Calculated properties

clean Si(001)-(2×1) apart from the reaction site, reaction SnCl3* → SnCl2* + Cl* (decomposition of an adsorbed fragment; the group's Cl moves to a surface Si atom that is three or more bonds from its site, and its Sn atom bonds to a surface Si atom that is three or more bonds from its site) at the two atoms of one dimer (Si-SnCl3 and Si-Cl), 2.36 nm² cell
functional: r²SCAN+rVV10
remark: the saddle covers only a later part of the step; the surface rearranged as it relaxed
transition-state interatomic distance of the Cl–Si bond made in the reaction: 2.10 Å
transition-state interatomic distance of the Sn–Si bond made in the reaction: 3.16 Å
d(Sn–Cl) at the TS (bond cleaved): 4.91 Å
lower bound on the TS imaginary frequency: 22 cm^-1

OH-covered monoclinic HfO2(-111) (2.3 terminal OH nm⁻², 2.3 bridging OH nm⁻²), band of the torsion of OH bonded to Hf (one mode per cell) at the reacting site before the step O-H* + ZnEt2 → O-ZnEt* + C2H6, 1.3 nm² cell
functional: r²SCAN+rVV10
portion of the band attributable to the stated motion: 71 %

wurtzite AlN doped with 16.7% In on the cation sites, (0001) film at -2% biaxial strain, one quasi-random Al40In8N48 cell
functional: DFT (r2SCAN)
remark: not checked against measurements
a-axis lattice constant: 3.113 Å
lattice constant c: 5.166 Å

rhombohedral barium titanium oxide, point defect B_O
functional: r²SCAN with HSE06 band edges
remark: a charge may not be stable; a further charge may be stable
max. stable charge state q: 5 e